a free-standing (11-20) film of 10 cation layers cut from wurtzite (P63mc) GaN, bare by r2SCAN+rVV10 (remark: not checked against measurements) → mean d(M–N_3c) at the surface 1.87 Å, mean QTAIM charge of surface N with 3 nearest-neighbour cations -1.53 e
aqueous reaction CH3COOH + Al(OH)2(OAl(OH)2(H2O))(H2O) → Al(OH)2(OC(O)(CH3))(H2O) + Al(OH)3(H2O), non-ionized species at 1 mol·L⁻¹ in pure water, solvent not modeled explicitly by r2SCAN-D4/SMD//B3LYP-D4 (remark: checked against only a few measurements) → change in Gibbs energy on reaction at 25 °C 30.0 kJ mol⁻¹
the reaction cyclo[C(CH2CH3)(O)CHCHCHCH]* → (EtCp)* + O* on Ir(111) by rev-vdW-DF2 (remark: this method missed its lab check) → forward activation barrier from the adsorbed reactant 0.89 eV
gas-phase dissociative electron attachment e⁻ + ZnCl(NEtMe) → ZnCl + NEtMe⁻ by ωB97M-V//ωB97X-D3(BJ) (remark: not checked against measurements) → thermochemical threshold at 0 K 2.31 eV
native copper oxide modeled as Cu2O(100) with 5.6 bridging OH nm⁻², reaction HfCp2Cl2 → Hf(C5H5)2Cl* + Cl* (HfCp2Cl2 = dichlorobis(cyclopentadienyl)hafnium), A = 1.43 nm², P = 10 Pa by transition-state theory on optB88-vdW//r2SCAN+rVV10 (remark: r2SCAN+rVV10 missed its lab check on sticking probabilities; the product can fall back, so it assumes a further step that takes 1 s; with estimated vibrations) → log10(r_net / s⁻¹) per site at 150 °C, competing reactions neglected -0.4, log10(r_net / s⁻¹) per site at 250 °C, competing reactions neglected -3.2, log10(r_net / s⁻¹) per site at 350 °C, competing reactions neglected -5.1, log10(r_net / s⁻¹) per site at 450 °C, competing reactions neglected -6.4
pristine RuAl(110), surface Ru atom (bonded to 6 Al and 4 Ru, and to C of the adsorbate; 0.1 Å above the adsorbate-free surface's top heavy atom) beside reacted SiMe3(OMe) (split into C3H9OSi (on Al and Ru) and CH3 (on Al and Ru)), adsorption density 1.00 nm⁻² by r2SCAN+rVV10 (remark: other products may be lower) → distance from Ru to its nearest bonded Al neighbour 2.57 Å, longest Ru-Al bond distance 2.65 Å, shortest Ru–Ru bond length 2.95 Å, longest Ru–Ru bond length 3.03 Å, distance from surface Ru to the bonded C atom of the adsorbate 2.27 Å
Sc-doped polar orthorhombic HfO2 (Pca2₁) with Sc on 6.25% of cation sites and charge-compensating vacancies on 1.56% of O sites, one Hf30Sc2O63 quasi-random supercell as a single-domain (111) film, equibiaxial strain of +2%, Voigt axes set with 1 on the long axis and 3 on the polarization vector counted from the fluorite structure by DFT (LDA) (remark: not checked against measurements) → elastic constant C44 81 GPa, elastic constant C55 75 GPa, elastic constant C66 114 GPa
NH2-functionalized Si(100)-(2×1) with one NH2/H pair on each dimer, identically oriented throughout the row, reaction N-H* + AlMe3 → N-AlMe2* + CH4 (first ligand exchange), simulation cell of area 1.18 nm² by HSE06-D3(BJ)//r2SCAN+rVV10 with a ωB97M-V cluster correction (remark: r2SCAN+rVV10 missed its lab check on barriers) → activation energy E_a measured from the adsorbed state 1.27 eV, transition-state energy relative to the separated reactants -0.12 eV, E_a,rev (from adsorbed products) 1.39 eV
gaseous GeMe2Cl2⁺, doublet, cation of: dichlorodimethylgermane by ωB97X-D3(BJ) → highest methyl ligand spin population (Hirshfeld) 0.62, spin population (Hirshfeld) of each chlorine atom 0.08
a-SiO2 with an OH site density of 4.1 sites/nm², tetrakis(dimethylamido)hafnium adsorbed on a full inhibitor layer of 1,3-dimethylimidazol-2-ylidene (bound by IMe + H* → C5H9N2*; 0.7 per nm²), supercell area of 1.45 nm² by transition-state theory on rev-vdW-DF2//r2SCAN+rVV10 (remark: not checked against measurements; one patch of a glass that a learned potential made; the slab has a lower form; with estimated vibrations) → activation energy of non-dissociative desorption at 250 °C (Arrhenius) 1.02 eV, log10 of the rate coefficient for molecular desorption in s⁻¹ at 150 °C 10.1, log10 of the rate coefficient for molecular desorption in s⁻¹ at 250 °C 12.4
Au_Se defect in a free-standing 1T-PtSe2 monolayer by r2SCAN+rVV10 (remark: such values missed their lab check) → E(+/0) - E_VBM 0.84 eV, donor ionization energy (+/0) 0.73 eV, absolute (+1/0) transition level (vacuum level = 0) -5.11 eV, acceptor ionization energy (0/−) 1.58 eV, E_CBM - E(0/−) -0.01 eV, absolute (0/-1) transition level (vacuum level = 0) -4.37 eV
7 at.% F-doped silica glass (SiOF) modeled as Si36F8O68, reaction Si-F + H2 → Si-H + HF of one molecule with one Si-F bond, one representative site, reacting bond 1.58 Å, attacked Si coordinated by F (1.58 Å) and 3 O (1.61, 1.61, 1.61 Å), leaving F by 1 Si by transition-state theory on r2SCAN+rVV10 (remark: not checked against measurements; the glass is a bond-switching model; no tunnelling or back reaction) → log10 of the pre-exponential factor in s⁻¹ at 900 °C, including the zero-point contribution 9.8
gaseous OsO2(SiH3O)2 by ωB97X-D3(BJ) → magnitude of the dipole moment 1.97 D
the gas-phase ion-pair formation e⁻ + ZrCl(NH2) → Zr(NH2)⁺ + Cl⁻ + e⁻ by CCSD(T)//ωB97X-D3(BJ) (remark: not checked against measurements; a ground state's spin is unsure) → thermochemical threshold at 0 K 7.74 eV
(-111) crystal plane of beta-phase ZrF4, as a surface, reaction ZrCl* + F* + HCl(g) → ZrCl2* + HF(g) at a top Zr atom (originally bonded to 6 F), cell area 1.80 nm² by ωB97M-V//r2SCAN+rVV10 (remark: not checked against measurements) → ligand-uptake reaction energy 0.52 eV
the gas-phase reaction PdMe2(tmeda) → PdMe2 + tmeda, tmeda: tetramethylethylenediamine by PBE0-D3(BJ) → Pd-N bond distance to the departing ligand in the reactant complex 2.245 Å, sum of Wiberg-Mayer bond orders to the leaving ligand 0.35, QTAIM charge of the leaving ligand in the reactant 0.20 e, electronic dissociation energy with fragments kept at their geometries in the reactant 199 kJ mol⁻¹
gaseous CoOI, name: iodooxocobalt by ωB97X-D3(BJ) → ZPE correction 0.081 eV
hafnon (HfSiO4), defect pair of a N-for-O substitution and a vacancy on the O sublattice, charge 0, spin 1/2, about Cs symmetry, nucleus: Hf with 1 N at 2.11 Å and 7 O at 2.12 to 2.33 Å, 3.54 Å from the atom with the most spin by hybrid DFT (HSE06) (remark: this charge is never the stable one; the isotropic part lacks core polarization) → A_iso(¹⁷⁷Hf) 64.3 MHz, dipolar ¹⁷⁷Hf hyperfine coupling constant T (A∥ = a_iso + 2T) 3.75 MHz
P42/nmc-phase ZrO2 with 3.12% Gd and 3.12% Ga cation substitution, compensated by vacancies on 1.56% of the O sites, σ = 0, single SQS configuration, Zr30GdGaO63 by hybrid DFT (HSE06) (remark: not checked against measurements; 4f levels left out) → computed E_gap (counting any defect levels) 5.68 eV
aqueous cleavage of the Ge-Ge bond of GeH3-GeH3 (a cluster model of germanium) by OH⁻, adduct-free direct pathway, 1 M etchant, 3 added explicit waters by PBE0-D3(BJ)/SMD//B3LYP-D4 (remark: this method missed its lab check) → Gibbs free energy of the reactant complex relative to the separated reactants at 25 °C 31.7 kJ mol⁻¹, Gibbs free energy of TS1 (Ge–O formation, Ge–Ge cleavage and H transfer) relative to the separated reactants at 25 °C 94.1 kJ mol⁻¹, G_rel of the intermediate after bond scission and attachment of a new group to the center (25 °C, reference: separated reactants) 82.9 kJ mol⁻¹, Gibbs free energy of the second transition state (H transfer) relative to the separated reactants at 25 °C 101.4 kJ mol⁻¹, Gibbs free energy of the product complex relative to the separated reactants at 25 °C 43.4 kJ mol⁻¹
gas-phase reaction SiF3(NMe2) → SiF3 + NMe2 by a collision-limit estimate on PBE0-D3(BJ) (remark: not checked against measurements) → common logarithm of an upper bound on the high-pressure-limit rate constant in s⁻¹ at 200 °C -26.9, common logarithm of an upper bound on the high-pressure-limit rate constant in s⁻¹ at 300 °C -18.9, common logarithm of an upper bound on the high-pressure-limit rate constant in s⁻¹ at 400 °C -13.2
interstitial Na atom in organosilicate glass (SiCOH) with one methyl per three Si atoms, in charge state +1, mean value across supercells by r2SCAN+rVV10 on r2SCAN geometries (remark: not checked against measurements; the glass is a bond-switching model) → E_m for migration 10 Å away from the lowest-energy site 0.60 eV
Rh(CH2CHCH2)(CO)2* → Rh(CO)2* + CH2CHCH2* on Si-terminated RhSi(011) (MnP-type, b < a < c) by harmonic transition-state theory on rev-vdW-DF2 (remark: this method missed its lab check on barriers) → log10(k_1/s⁻¹), forward step, T = 200 °C 12.2, log10(k_1/s⁻¹), forward step, T = 300 °C 12.5, log10(k_1/s⁻¹), forward step, T = 400 °C 12.7, log10(k_rev/s⁻¹) at 300 °C, per site at unit coverages 6.7, log10 of the reactive sticking coefficient at 300 °C 0.0
a-InZnO (In:Zn = 1:1), O atom (bonded to 1 In and 3 Zn; 3.57 Å from the defect) at interstitial H (charge +1; as a hydroxyl; nearest metals Zn at 2.4 Å, In at 2.5 Å, Zn at 2.6 Å, In at 2.6 Å and In at 2.7 Å) by HSE06 on r2SCAN geometries (remark: such values missed their lab check; a learned potential made the glass) → ¹⁷O C_Q 3.24 MHz
low-density non-crystalline InGaZnO4 (mass density 4.75 g/cm³), O atom (bonded to 1 In and 2 Ga; 3.91 Å from the defect) at interstitial H (charge -1; as a hydroxyl; nearest metals Zn at 2.5 Å, In at 2.6 Å, Zn at 2.6 Å, In at 3.0 Å and Zn at 3.0 Å) by DFT (r2SCAN) (remark: not checked against measurements; a learned potential made the glass; it may ionize in a larger cell; metals trap two of the electrons, and in HSE06 such forms are almost never as stable as charge +1; without the cell's charged background, about 0.2 eV higher per unit of positive charge; with the core hole its sign may differ) → initial-state chemical shift of the O 1s binding energy from its mean in the defect-free film -0.15 eV, initial-state oxygen 1s core-electron binding energy minus that of the same atom without the defect -0.29 eV
InAs, Se-for-As substitution, q = +1, no scattering by free electrons or holes by HSE06 (partly with r2SCAN force constants) + T-matrix and Boltzmann transport (remark: the same calculation in r2SCAN missed its lab check on dopants that give free carriers; the defect's scattering is probably a little low) → lattice contribution to the thermal conductivity at 300 K with 1 × 10¹⁷ defects per cm³ 27.3 W/m·K, κ_ph (T = 300 K, n_def = 1 × 10¹⁸ cm⁻³) 27.2 W/m·K, k_L (300 K, defect conc. 1e19 cm⁻³) 26.8 W/m·K, κ_latt(300 K) at a defect concentration of 1×10²⁰ cm⁻³ 23.5 W/m·K, k_L (300 K, defect conc. 1e21 cm⁻³) 14.6 W/m·K
clean W(110) surface, reaction [C4H10O3P]H* + Hf(MeCp)2Me(OMe) → [C4H10O3P]Hf(MeCp)2(OMe)* + CH4 (Hf(MeCp)2Me(OMe) = methoxo(methyl)bis(methylcyclopentadienyl)hafnium) at a full inhibitor layer of butylphosphonic acid (bound by BuPO3H2 → PC4H10O3* + ½ H2; 5.4 per nm²), less one molecule per cell,, supercell area of 1.48 nm² by r2SCAN+rVV10 (remark: the reference layer relaxed to a lower form) → net Bader charge of the reacting O atom at the TS -1.48 e, net Bader charge of the reacting H atom at the TS 0.48 e, net Bader charge of the reacting Hf atom at the TS 2.20 e, net Bader charge of the reacting C atom at the TS -0.52 e
SiH3(a) → SiH2(a) + H(a) on the Mo(111) facet by optB88-vdW//rev-vdW-DF2 (remark: the same calculation in rev-vdW-DF2 missed its lab check) → forward activation barrier from the adsorbed reactant 0.29 eV
monoclinic Re2SbO6 (#15), r2SCAN-relaxed structure, b < c < a by r2SCAN + Boltzmann transport with a constant mean free path (remark: not checked against measurements) → orbital contribution to the transverse MR ratio (3-axis avg., B·λ = 100 T·nm) 1.4 %, orbital contribution to the transverse MR ratio (3-axis avg., B·λ = 1000 T·nm) 43 %, three-axis-averaged longitudinal orbital magnetoresistance at Bλ = 100 T·nm 0.59 %, three-axis-averaged longitudinal orbital magnetoresistance at Bλ = 1000 T·nm 12 %
amorphous In-Ga-Zn oxide (In:Ga:Zn = 2:1:1), O atom (bonded to 1 In, 1 Ga and 1 Zn; 3.11 Å from the defect) at interstitial H (charge -1; as H on metal; nearest metals In at 1.8 Å, In at 2.3 Å, Zn at 2.4 Å, Zn at 3.0 Å and Zn at 3.1 Å) by DFT (r2SCAN) (remark: not checked against measurements; a learned potential made the glass; usually not the lowest form at this charge; without the cell's charged background, about 0.2 eV higher per unit of positive charge; with the core hole its sign may differ) → initial-state chemical shift of the O 1s binding energy from its mean in the defect-free film -0.49 eV, initial-state oxygen 1s core-electron binding energy minus that of the same atom without the defect -0.11 eV
Si(110)–SiO2 interface, Si atom (bonded to 3 Si at 2.34 to 2.39 Å; 2.1 Å from the defect's centre; 6.7 Å into the Si from the interface) at a Si vacancy (charge -1; spin moment 1 μB; 6.7 Å into the Si from the interface) in a stack by PBEsol ΔSCF on HSE06 geometries (remark: atoms' shifts narrowly missed their lab check; one small model of the interface; the mean of any spin-split line; the frozen core made Si's shifts 12% too large in test molecules; not converged with the cell's size) → ΔBE (Si 2p, same atom, with defect minus without) -0.99 eV
Cu_5 cluster on the clean m-HfO2(-111) surface, before reaction with the surface by rev-vdW-DF2 (remark: the same calculation in r2SCAN+rVV10 missed its lab check) → energy of the heaped or upright form less the flat-lying form 0.41 eV